DFT results

r²SCAN predicts that substitutional In on the Hf site in hafnium oxide [No. 29] (total spin moment of 0 μB in the -1 charge state and 1 μB in the -2 charge state) (remark: one charge is never the lowest (negative U); one charge would lose its carrier to a band; from an extrapolated curve; such barriers missed their lab check, and real ones can be far lower) has a ΔE_b for electron capture, q = -1 (classical, from potential energy curves along the configuration coordinate) of 0.29 eV and an activation barrier for capture of an electron at charge -1, Marcus model of 0.31 eV.

HISS predicts that the complex formed by Zn at a substitutional site and an O interstitial defect in diamond cubic silicon (overall spin moment 0 μB when the defect charge is 0, 1 μB when it is -1, metastable arrangement when it is 0) (remark: from an extrapolated curve; such barriers missed their lab check, and real ones can be far lower) has a ΔE_b for electron capture, q = 0 (classical, from potential energy curves along the configuration coordinate) of 0.02 eV.

r²SCAN gives the complex formed by substitutional F on the O site and substitutional Hf on the Si site in α-quartz silica (overall spin moment 0 μB when the defect charge is +1, 1 μB when it is 0, metastable arrangement when it is 0) (remark: it has rearranged away from the named sites; one charge is never the lowest (negative U); one vibration describes it poorly; from an extrapolated curve; such barriers missed their lab check, and real ones can be far lower) a ΔE_b for electron capture, q = +1 (classical, from potential energy curves along the configuration coordinate) of 0.04 eV and an activation barrier for capture of an electron at charge +1, Marcus model of 0.04 eV.

HSE predicts that the complex formed by substitutional Al on the Ga site and an O vacancy in beta-gallium oxide [No. 12] (with the Ga site 6-coordinated by O (⟨d⟩ = 2.00 Å) and the O site 3-coordinated by Ga (⟨d⟩ = 1.87 Å), net spin moment 1 μ_B at q = +1, 0 μ_B at q = 0, q = +1 metastable) (remark: one charge is never the lowest (negative U); the pair isn't bound at some charges; the host also self-traps holes; such barriers missed their lab check, and real ones can be far lower) has a classical h⁺ capture barrier (CCD curve crossing, q_initial = 0) of 0.16 eV and a Marcus hole-capture barrier, q = 0 of 0.09 eV.

HISS predicts that the complex formed by antisite C on the Si sublattice and substitutional Cl on the C site in 4H-silicon carbide [No. 186] (at the h site of C and the k site of Si, spin moment 0 μB in charge state +1 and 1 μB in charge state 0) (remark: such barriers missed their lab check, and real ones can be far lower) has a ΔE_b for electron capture, q = +1 (classical, from potential energy curves along the configuration coordinate) of 0.00 eV, an activation barrier for capture of an electron at charge +1, Marcus model of 0.00 eV and a Marcus hole-capture barrier, q = 0 of 1.72 eV.

HSE gives the complex formed by substitutional C on the Si site and a N vacancy in beta-silicon nitride (nitrogen site having 3 silicon neighbours, mean distance 1.74 Å, excess of spin-up over spin-down worth 1 μB at charge -2 and 0 μB at charge -3, charge -2 relaxed to a metastable form) (remark: it has rearranged away from the named sites; the same atoms are lower as another defect; such barriers missed their lab check, and real ones can be far lower) a ΔE_b for electron capture, q = -2 (classical, from potential energy curves along the configuration coordinate) of 0.54 eV, an activation barrier for capture of an electron at charge -2, Marcus model of 0.17 eV and a Marcus hole-capture barrier, q = -3 of 1.51 eV.

r²SCAN predicts that Pt on Zr's site in monoclinic ZrO2 [P21/c] (net spin 1 μB at charge -3 and 0 μB at charge -4, in a metastable form at charge -3) (remark: it has rearranged away from the named sites; one charge is never the lowest (negative U); the host also self-traps holes; such barriers missed their lab check, and real ones can be far lower) has a classical h⁺ capture barrier (CCD curve crossing, q_initial = -4) of 1.41 eV and a Marcus hole-capture barrier, q = -4 of 0.49 eV.

HSE gives the complex formed by substitutional Ca on the Al site and an Al vacancy in 2H-aluminum nitride (total spin moment of 2 μB in the +2 charge state and 1 μB in the +1 charge state) (remark: the same atoms are lower as another defect; such barriers missed their lab check, and real ones can be far lower) a classical h⁺ capture barrier (CCD curve crossing, q_initial = +1) of 0.00 eV and a Marcus hole-capture barrier, q = +1 of 0.00 eV.

HSE predicts that substitutional As on the O site in bixbyite indium oxide (total spin moment of 1 μB in the +4 charge state and 0 μB in the +3 charge state) (remark: it has rearranged away from the named sites; one charge is never the lowest (negative U); from an extrapolated curve; such barriers missed their lab check, and real ones can be far lower) has a ΔE_b for electron capture, q = +4 (classical, from potential energy curves along the configuration coordinate) of 0.02 eV.